DFT-PBEsol predicts that neutral v_Pb in PbSn2Te3 in #71 (30-atom cell, from the pure elements) (remark: doubtful) has a defect formation enthalpy ΔHf of 0.68 eV.